DFT results

perovskite phase of YScO₃, stress-free, space group Pnma, pseudocubic axes a ≤ b ≤ c by GGA-PBEsol (remark: the same calculation in PBEsol on the r2SCAN+rVV10 structure missed its lab check) → optical relative permittivity parallel to a 4.85, bb component of the electronic dielectric tensor 4.85, high-frequency relative permittivity parallel to the c axis 4.59
surface decomposition of CH₃N* to CH₂N* + H* on the Si termination of Mo₅Si₃(110) by optB88-vdW//rev-vdW-DF2 (remark: not checked against measurements) → reaction energy at infinite separation of the adsorbed species 0.32 eV
the gas-phase dissociative ionization e⁻ + SiFClI → SiFI + Cl⁺ + 2 e⁻ by ωB97M-V//ωB97X-D3(BJ) (remark: not checked against measurements) → 0 K thermochemical threshold energy 15.71 eV
β-Si3N4 in P63/m, C on N's site next to interstitial O, charge +2, spin 1/2, on the N site with 3 Si at a mean 1.73 Å, about C1 symmetry, nucleus: Si with 3 N at 1.67 to 1.70 Å and 1 O at 1.78 Å, 2.62 Å from the atom with the most spin by PBEsol on HSE06 geometries → net spin within the atom's Voronoi cell 0.012 electrons
first transition state in the aqueous cleavage of the Si-N bond of Si(NH2)F2-NHSiH3 (a cluster model of silicon nitride) by HF with H3O⁺, 3 further explicit waters, etchant at 1 mol/L, its parts already together, associative path; at this point: Si-O forms and H transfer by B3LYP-D4/C-PCM → Si-N bond distance (bond to the leaving group) 1.675 angstrom, imaginary frequency (absolute value) 155 cm^-1, forming Si–O bond distance 2.331 angstrom, angle between the forming bond and the leaving-group bond 86 degrees
TiN in Fm-3m, slip by 1/2[1-10] on (110) by PBEsol on r2SCAN geometries (remark: not checked against measurements) → unstable stacking fault energy γ_usf with relaxation only normal to the slip plane 1549 mJ/m²
bcc Mo(110) / about 7 Å of melt-quenched MoO2 / hcp Ru(0001) junction, the lowest in energy of 3 small samples, listed from the bottom up, matched at 14:15 surface cells, strained by up to 1.4%, each crystal's close-packed rows turned from the last one's by 11° by LDA + Landauer transport (remark: the same calculation in r2SCAN missed its lab check on sharp joins of pure metals; a learned potential made the glass; the film has reacted with the leads; its magnetic state is unsure) → specific resistance 4.66 fΩ m², average electron reflection coefficient, incident from the bottom Mo 84.9 %, electron reflection coefficient R (mean), top Ru side incidence 88.8 %, Landauer conductance per unit area 0.1865 ×10¹⁵ S/m²
O_i defect in amorphous In-Ga oxide, cation ratio In:Ga = 1:1, at a site where it rests at charge 0 as a peroxide ion, with O bonded to Ga at 1.90 Å, In at 2.18 Å, In at 2.53 Å, and O bonded to In at 2.13 Å, In at 2.43 Å by r2SCAN meta-GGA (remark: a learned potential made the glass; not checked against measurements, and a related check on crystals missed; a single hole may be bound too weakly; one site in one model) → effective correlation energy U -0.12 eV
gas-phase dissociative ionization e⁻ + SiF3(OPh) → SiF2(OPh)⁺ + F + 2 e⁻ by r2SCAN-D4//ωB97X-D3(BJ) (remark: not checked against measurements) → 0 K thermochemical threshold energy 14.82 eV
wurtzite GaN in P63mc, Au on Ga's site, net spin 3 μB at charge +1 and 2 μB at charge 0 by HISS (remark: this method missed its lab check) → E(+/0) - E_VBM 1.11 eV, E_CBM - E(+/0) 2.95 eV
hexagonal Ti in P6₃/mmc, oxygen atoms inserted at random interstitial positions, 12.0 per 100 lattice sites, atoms at rest, averaged over directions by PBEsol + Kubo-Greenwood (remark: not checked against measurements) → residual resistivity ρ0 107 μΩ-cm, specific residual resistivity of the defects ρ0/c 8.9 μΩ cm per % of sites
1T-TiS₂ monolayer, free-standing, with one top-side S point vacancy and one Cu atom by HSE06+rVV10 on r2SCAN+rVV10 geometries (remark: not checked against measurements; assumes that the spin changes freely) → crossing barrier from the upper face to the lower face, with the landed adatom as initial state 1.05 eV, energy barrier for penetration through the sheet from below, measured from the landing site 1.34 eV
an isolated pair of neutral Xe and Re atoms, lowest electronic state found, relative to the separate atoms by scalar-relativistic CCSD(T) (remark: not checked against measurements) → potential energy of interaction with the atoms 1.1 Å apart 217.6 eV
gas-phase electron-impact dissociative ionization LaH₂(NH₂) + e⁻ → NH₂⁺ + LaH₂ + 2e⁻ by PBE0-D3(BJ)//ωB97X-D3(BJ) (remark: not checked against measurements) → 0 K thermochemical threshold energy 15.15 eV
wurtzite AlN in P6₃mc, technetium at the aluminum position, charge 0 by r2SCAN meta-GGA (remark: such values missed their lab check) → initial-state N 1s core-level binding-energy shift relative to the perfect crystal, averaged over 3 atoms 2.0 Å from the defect center 0.32 eV, initial-state N 1s core-level shift ΔEB with respect to the perfect crystal for the atom at 2.2 Å from the defect centre 0.07 eV, initial-state N 1s core-level shift ΔEB with respect to the perfect crystal for the atom at 2.6 Å from the defect centre 0.58 eV
a-In-Ga-O (cation ratio In:Ga = 1:5), O atom (neighbours Ga at 1.94 Å (which has 3 O), Ga at 1.97 Å (5 O), In at 2.22 Å (6 O), In at 2.34 Å (5 O); 2.84 Å from the defect) at an O vacancy (charge +1; the missing O was bonded to 1 In and 2 Ga; nearest metals Ga at 1.5 Å, Ga at 2.5 Å, In at 2.6 Å, In at 3.4 Å and Ga at 3.6 Å) by r2SCAN meta-GGA (remark: not checked against measurements; a learned potential made the glass; this form is never the stable one in HSE06) → isotropic hyperfine interaction constant of the ¹⁷O nucleus -76.2 MHz, ¹⁷O hyperfine tensor eigenvalue closest to zero -67.3 MHz, oxygen-17 principal hyperfine parameter A of intermediate magnitude -67.6 MHz, oxygen-17 principal hyperfine parameter A of largest magnitude -93.7 MHz
methylated a-SiO₂ (SiOCH model) with 2.8 Si-CH₃ and 1.4 OH per nm², reaction [C2H3O2]* + Ru(dmpd)2 → dmpd* + [C2H3O2]Ru(dmpd) (Ru(dmpd)2 = bis(2,4-dimethylpentadienyl)ruthenium) at a full inhibitor layer of acetic acid (bound by AcOH + OH* → C2H3O2* + H2O; 0.7 per nm²), 1.45 nm² cell by optB88-vdW//r2SCAN+rVV10 (remark: not checked against measurements; one patch of a glass that a learned potential made; the by-product is still bonded; the slab may have a lower form) → energy change on going from the separated reactants to an intermediate that retains the by-product 0.78 eV
amorphous TiO₂ surface bearing 4.1 OH groups per nm², reaction C5H7O2* + H2 → Hacac + H* at a full inhibitor layer of acetylacetone (enol) (bound by Hacac + OH* → C5H7O2* + H2O; 2.0 per nm²), 1.46 nm² cell by HSE06-D3(BJ)//r2SCAN+rVV10 (remark: r2SCAN+rVV10 missed its lab check on layers' densities and losses; one patch of a glass that a learned potential made) → ETS − EIS, with the adsorbed state as initial state (IS) 1.58 eV, ETS relative to the separated reactants 1.43 eV, ΔE_rxn (separated reactants → adsorbed products) 1.36 eV, overall reaction energy, separated reactants to separated products 2.12 eV, energy cost of desorbing the volatile by-product 0.76 eV
gas-phase dissociative ionization e⁻ + ZnEt(OtBu) → ZnEt + OtBu⁺ (rearranged) + 2 e⁻ by r2SCAN-D4//ωB97X-D3(BJ) (remark: not checked against measurements) → 0 K thermochemical threshold energy 9.55 eV
gaseous NiCp, name: (cyclopentadienyl)nickel by binary-encounter-Bethe (BEB) theory on Hartree-Fock orbitals with an ωB97M-V threshold (remark: not checked against measurements; Hartree-Fock's electronic state may differ from DFT's) → electron-impact ionisation rate coefficient for Maxwellian electrons at kT = 2 eV 1e-15 m³/s, electron-impact ionisation rate coefficient for Maxwellian electrons at kT = 3 eV 5.2e-15 m³/s, electron-impact ionisation rate coefficient for Maxwellian electrons at kT = 5 eV 2.5e-14 m³/s, electron-impact ionisation rate coefficient for Maxwellian electrons at kT = 10 eV 1.1e-13 m³/s
amorphous InGaZnO4 of low density (5.53 g/cm³), O atom (neighbours Zn at 1.95 Å (which has 5 O), Zn at 1.99 Å (4 O), Zn at 2.15 Å (4 O), In at 2.15 Å (6 O); 3.72 Å from the defect) at an O vacancy holding one H (charge -1; as H on metal; the missing O was bonded to 1 In, 1 Ga and 2 Zn; nearest metals Ga at 1.9 Å, Zn at 2.0 Å, In at 2.2 Å, Zn at 2.7 Å and Ga at 3.5 Å) by LAK ΔSCF on r2SCAN geometries (remark: not checked against measurements; a learned potential made the glass; it may ionize in a larger cell; metals trap two of the electrons, and in HSE06 such forms are almost never as stable as charge +1; without the cell's charged background, about 0.2 eV higher per unit of positive charge) → core-electron binding energy shift ΔCEBE of O 1s from the O mean in the defect-free film -0.67 eV
lone silver (Ag) atom on free-standing pristine monolayer 1H-WSe₂, lattice stretched 6% in both in-plane directions, where it lands, in a periodic sheet of 81 atoms by HSE06+rVV10 on r2SCAN+rVV10 geometries (remark: the spin state depends on the k-mesh) → absolute HOMO level on the vacuum scale, atom side -4.48 eV, energy of the lowest unoccupied state referenced to the atom-side vacuum level -4.19 eV
NH₃* + O* → NH₂* + OH* on Mo(110) (10.7 O/nm² precoverage), 1.12 nm² cell by rev-vdW-DF2 (remark: not checked against measurements; the layer has a lower arrangement that the search missed) → reaction energy at infinite separation of the adsorbed species 0.22 eV
gas-phase dissociative electron attachment e⁻ + Ge(OH)(acac) → Ge(acac)⁻ + OH, acac: acetylacetonato by r2SCAN-D4//ωB97X-D3(BJ) (remark: not checked against measurements; a ground state's spin is unsure) → 0 K thermochemical threshold energy 3.53 eV
a-In-Zn-O (cation ratio In:Zn = 5:1), In atom (bonded to 6 O; 3.99 Å from the defect) at an O vacancy holding one H (charge +1; as H on metal; the missing O was bonded to 4 In; nearest metals In at 2.2 Å, In at 2.3 Å, In at 2.5 Å, In at 2.7 Å and Zn at 2.9 Å) by LAK on r2SCAN geometries (remark: such values missed their lab check, which had only other elements; a learned potential made the glass) → nuclear quadrupole interaction constant C_Q(¹¹⁵In) -102 MHz
wurtzite AlN with In on 33.3% of the cation sites, (0001) film at 0% biaxial strain, one quasi-random Al32In16N48 cell, lowest unconstrained path found for polarization reversal in 48 formula units by r2SCAN+rVV10 (remark: not checked against measurements) → transition-state energy for polarization switching, relative to the initial polar state 95.8 meV per formula unit
gaseous CrI⁻, septet, anion of: chromium monoiodide by ωB97X-D3(BJ) (remark: a ground state's spin is unsure) → zero-point vibrational energy (ZPVE) 0.010 eV, ω_harm 156 cm^-1
tetragonal TiIr in P4/mmm, r2SCAN structure by LAK (remark: the lattice has imaginary phonons at 295 K in one or more functionals) → average Fermi velocity 5.58 ×10⁵ m/s
H-free amorphous silicon oxycarbide with 9 at.% C (Si₄₂C₁₀O₆₄ model), one CH4 molecule, at one cell's lowest site, centred 3.15 Å from the nearest atom of the undisturbed glass, closest contact H to O 2.77 Å by r2SCAN+rVV10 (remark: not checked against measurements; the glass is a bond-switching model) → solution energy E_sol (gas-phase reference, negative = bound) -0.37 eV, zero-point energy (ZPE) contribution to the energy of solution 0.04 eV
CO₂ on F/Ir(111) at an F precoverage of 13.6 atoms/nm², 1.03 nm² cell by optB88-vdW//rev-vdW-DF2 (remark: the same calculation in rev-vdW-DF2 missed its lab check on clean surfaces; it binds differently on the clean surface) → adsorption energy penalty vs. the clean surface (positive = weaker binding) -0.61 eV
a-In-Ga-O (cation ratio In:Ga = 1:2), Ga atom (neighbours O at 1.80, 1.84, 1.84 and 1.88 Å; nearest metal Ga at 2.95 Å; 2.62 Å from the defect) at interstitial H (charge 0; as H on metal; nearest metals Ga at 2.1 Å, Ga at 2.5 Å, In at 2.5 Å, Ga at 2.6 Å and Ga at 3.1 Å) by LAK on r2SCAN geometries (remark: a learned potential made the glass; the isotropic part lacks core polarization; this form is never the stable one in HSE06) → isotropic hyperfine parameter for ⁶⁹Ga -22.8 MHz, ⁶⁹Ga principal hyperfine coupling (smallest in magnitude) -22.0 MHz, principal ⁶⁹Ga hyperfine coupling constant of intermediate magnitude -22.9 MHz, largest-magnitude principal value of the ⁶⁹Ga hyperfine tensor -23.4 MHz
CaF2-type CoSi₂, silver–vacancy defect pair (Ag_Co–V_Co), in the lowest form on its migration path by GGA-PBEsol (remark: not checked against measurements) → lowest eigenvalue of the elastic dipole tensor (positive for lattice expansion) 5.3 eV, intermediate principal elastic dipole component (sign convention: positive = expansive) 8.4 eV, largest eigenvalue of the defect force-dipole tensor (positive when the defect expands the lattice) 9.0 eV